DFT results

PBEsol gives In$_4$CsBr$_5$ (space group I4/m) an effective mass of electrons of 0.51 m₀.

revTPSS gives Cs2KRhCl6 (space group Fm-3m) a calculated band-gap energy of 1.89 eV.

TASK predicts that ScAgHfS4 (space group Imma) has an effective mass of electrons of 0.37 m₀.

LDA predicts that Ga4N2PAs (space group R3m) (on the lattice of Al4N2PAs) has a density of states within about 0.2 eV of the Fermi energy of 0.087 states/eV per atom.

MACE-MPA-0 (machine-learned potential) gives MgIn3O (space group Pm-3m) a longitudinal sound velocity v$_l$ (polycrystalline) of 2.424 km/s, a transverse elastic wave velocity in the polycrystal of 1.304 km/s and a Debye temperature from elastic constants of 158.8 K.

HISS predicts that rock-salt zirconium nitride (space group Fm$\bar{3}$m) has a density of states within about 0.2 eV of the Fermi energy of 0.272 states/eV per atom and a mean carrier speed at the Fermi energy of 12.17 10⁵ m/s.

GFN1-xTB (tight binding) gives GeSiC (space group P3m1) (at 3 GPa) a V/N of 15.0 Å³ per atom.

PBEsol gives Zn$_3$Pd$_2$Ti (space group P4mm) a density of states within about 0.2 eV of the Fermi energy of 0.537 states/eV per atom, a DOS spin polarization near E$_F$ of -5.71 %, a VRH shear modulus G of 32.98 GPa, an isotropic Young's modulus in the Voigt–Reuss–Hill (VRH) scheme of 91.84 GPa, a c$_{11}$ of 152.4 GPa and a c$_{12}$ of 147.7 GPa.

HISS gives GeSi3 (space group P2/m) (-0.5% biaxial strain in the (010) plane) a calculated direct band gap of 1.082 eV, an E$_{strain}$ of 0.759 meV/atom and an average in-plane stress (σ$_{xx}$ + σ$_{yy}$)/2 (tensile > 0) of -1.194 GPa.

r2SCAN+D3(BJ) predicts that ScSb3SeTe5 (space group R3m) has a density of 6.056 g/cm³, a mean distance to the closest neighbouring atom of 2.953 Å, a lattice parameter a of 4.188 Å and a mean distance between the scandium site and the 6 closest atoms of 2.869 Å.

LDA predicts that Al$_3$Ru$_4$Nb (space group Pmmm) has a density of states within about 0.2 eV of the Fermi energy of 0.579 states/eV per atom.

PBEsol gives WMo$_3$ (space group Pm$\bar{3}$n) (keeping the Ta$_3$W lattice) (remark: doubtful) a density of states within about 0.2 eV of the Fermi energy of 0.551 states/eV per atom.

PBEsol predicts that Sn$_4$Sr$_3$BaO$_{12}$ (space group P4/mmm) has a hole effective mass (harmonic mean over directions) of 1.167 m₀, a VRH shear modulus G of 94.68 GPa, an isotropic Young's modulus in the Voigt–Reuss–Hill (VRH) scheme of 236.3 GPa, a c$_{11}$ of 302.1 GPa and a c$_{12}$ of 83.88 GPa.

PBEsol predicts that AlMo$_2$ (space group I4/mcm) has a B$_0$ of 207 GPa.

DD-PBE0 gives Zn$_2$Cd$_2$S$_3$Se (space group Amm2) a calculated band-gap energy of 2.24 eV.

HISS predicts that CrZnP$_2$O$_7$ (space group P1) has a V/N of 11.2 Å³ per atom.